Ga<sub>2</sub>PAs(1 0 0) surface (space group P-4m2, #115) (13.7 Å film) was studied in HSE06@PBE, where its electron affinity equals 3.98 eV.